Calculated properties

1. RbSm2Ag3Se5 (space group Cmcm): r2SCAN+rVV10 density 6.42 g/cm³, energy above competing phases -16 meV/atom
2. LaNiH8 (space group P63/mmc): r²SCAN density 4.73 g/cm³, cohesive energy 2.78 eV/atom, states at Fermi level 0.063 per eV per atom
3. Br2 Cl4 Cs3 Gd1 (space group C2/c): GGA-PBE density 3.02 g/cm³, energy above competing phases 10 meV/atom, cohesive energy 3.54 eV/atom
4. H3 O2 P1 (space group Cmc2_1): r2SCAN+D4 density 1.35 g/cm³, energy above competing phases 91 meV/atom; vs experimental value: H3 O2 P1 (phase not stated): density 1.493 g/cm³ (292 K)
5. Cl12 Cs2 Li1 Mn3 (space group C2/m): r2SCAN+U+rVV10 density 2.93 g/cm³, energy above competing phases 95 meV/atom
6. yttrium iron garnet (Y3Fe5O12) (space group C2): r2SCAN+U density 4.93 g/cm³, energy above competing phases 197 meV/atom; vs experimental value: Y3Fe5O12 (garnet, Ia-3d): density 5.169 g/cm³ (theoretical density from lattice constant)
7. Fe3PdF12 (space group C2/c): r2SCAN+U density 4.13 g/cm³
8. La1 Na1 O6 W1 Zn1 (space group C2/m): r²SCAN density 6.95 g/cm³, energy above competing phases 22 meV/atom, cohesive energy 5.75 eV/atom
9. Ba2 Ir1 Ni1 O6 (space group C2/m): GGA-PBE density 7.50 g/cm³, energy above competing phases 25 meV/atom, cohesive energy 5.09 eV/atom, states at Fermi level 0.20 per eV per atom
10. NaB2F7 (space group C2): GGA-PBE density 2.03 g/cm³, energy above competing phases 4 meV/atom, cohesive energy 5.07 eV/atom
11. Mg2NiGe (space group P63/mmc): r²SCAN density 4.43 g/cm³, cohesive energy 3.12 eV/atom, states at Fermi level 0.367 per eV per atom
12. Mn1 Ni1 S2 (space group I-42d): r²SCAN density 3.98 g/cm³, energy above competing phases 73 meV/atom, cohesive energy 4.18 eV/atom, states at Fermi level 0.60 per eV per atom
13. B1 Cu1 Ir1 (space group Fddd): r²SCAN density 12.37 g/cm³, energy above competing phases 14 meV/atom, cohesive energy 5.94 eV/atom, states at Fermi level 0.19 per eV per atom
14. diamminenickel(II) iodide (Ni(NH3)2I2) (space group C2/m): r2SCAN+rVV10 density 3.88 g/cm³, cohesive energy 3.30 eV/atom
15. Cu2 I6 In1 Na1 (space group C2/m): r2SCAN+rVV10 density 5.17 g/cm³, energy above competing phases 29 meV/atom, cohesive energy 2.65 eV/atom
16. Ba2 Bi1 O6 Sc1 (space group R-3): GGA-PBE density 6.86 g/cm³, energy above competing phases -69 meV/atom, cohesive energy 5.32 eV/atom
17. Ba2 O6 Tl1 U1 (space group Fm-3m): r2SCAN+U density 8.15 g/cm³, energy above competing phases 49 meV/atom
18. cesium hexafluoroaurate(V) (CsAuF6) (space group F-43m): r²SCAN density 3.90 g/cm³, energy above competing phases 26 meV/atom, cohesive energy 2.86 eV/atom
19. WTe2I (space group Pmmn): r2SCAN+rVV10 density 7.91 g/cm³, energy above competing phases 74 meV/atom, cohesive energy 3.78 eV/atom, states at Fermi level 0.36 per eV per atom
20. Mg2TeSe (space group I-42d): GGA-PBE density 3.48 g/cm³, energy above competing phases 13 meV/atom, cohesive energy 3.07 eV/atom
21. C2 Cl2 Mg1 Th2 (space group R-3m): r2SCAN+rVV10 density 6.48 g/cm³, energy above competing phases 176 meV/atom, cohesive energy 5.75 eV/atom
22. Fe1 O7 P2 (space group P2_1): r²SCAN density 3.11 g/cm³, cohesive energy 5.13 eV/atom
23. Ba2 Cu1 F2 O2 (space group I4/mmm): r²SCAN density 5.76 g/cm³, energy above competing phases 79 meV/atom, cohesive energy 4.98 eV/atom, states at Fermi level 0.04 per eV per atom
24. K2IrF6 (space group P-3m1): GGA-PBE density 4.44 g/cm³, energy above competing phases -76 meV/atom, cohesive energy 3.97 eV/atom, states at Fermi level 1.20 per eV per atom
25. Ag1 Al1 Li2 P2 (space group P-4m2): r²SCAN density 3.56 g/cm³, energy above competing phases 52 meV/atom, cohesive energy 3.34 eV/atom
26. LiCu2FeO4 (space group C2/c): r²SCAN density 5.55 g/cm³, cohesive energy 4.45 eV/atom
27. B1 Ir3 Y1 (space group Pm-3m): r²SCAN density 15.17 g/cm³, energy above competing phases 39 meV/atom, cohesive energy 7.03 eV/atom, states at Fermi level 0.47 per eV per atom
28. C2 Fe1 Gd1 La1 (space group Pnma): GGA-PBE density 7.53 g/cm³, energy above competing phases 63 meV/atom, cohesive energy 5.88 eV/atom, states at Fermi level 0.67 per eV per atom
29. H1 Ni1 Rb1 Se2 (space group P2_1/m): r²SCAN density 4.03 g/cm³, energy above competing phases 75 meV/atom, cohesive energy 3.13 eV/atom
30. Cl6 Pd1 Pt2 (space group C2/m): r2SCAN+rVV10 density 5.87 g/cm³, energy above competing phases 34 meV/atom, cohesive energy 3.34 eV/atom
31. Ag1 Au2 Cs1 Te2 (space group C2/m): r²SCAN density 6.53 g/cm³, energy above competing phases 17 meV/atom, cohesive energy 2.94 eV/atom
32. cubic Laves phase YCo2 (space group Fd-3m): r²SCAN density 7.44 g/cm³, energy above competing phases 51 meV/atom, cohesive energy 4.61 eV/atom, states at Fermi level 1.05 per eV per atom